Calculated properties

Compound & Symmetry & System & Method & Onset of empty surface states below the bulk CB edge [eV] & Isotropic surface stress f (tensile positive) [N/m] \\
\hline
SrZr4(AsO4)6 & R-3 & (01-12) surface, ending in As over O & r2SCAN & 1.20 & 0.7 \\
Ba$_2$P$_2$TeO$_9$ & #2 & (001) slab, top layer Te, then O & r2SCAN & 0.59 & -0.3 \\
La$_2$SnO$_5$ & #62 & (001) slab, top layer O, then O and Sn & r2SCAN & 0.15 & -2.1 \\
BaAl$_4$Sb$_2$O$_{12}$ & #87 & (110) slab, top layer a half layer of Ba, then 3 O & r2SCAN & 0.93 & 1.7 \\
Ag$_3$NbSe$_2$S$_2$ & #35 & (010) slab, top layer a half layer of Ag, then S & r²SCAN+rVV10 & 0.20 & 0.2 \\
Y2SiO4S & Pbcm & (011) surface, ending in O over S & r2SCAN & 0.38 & 2.3 \\
Bi$_2$CuO$_4$ & #108 & (100) slab, top layer a half layer of Cu, then O & r2SCAN & 0.44 & -0.5 \\
BaGa$_2$As$_2$ & #14 & (10$\bar{1}$) slab, top layer Ga, then BaGaAs$_2$ & r²SCAN+rVV10 & 0.16 & 0.1 \\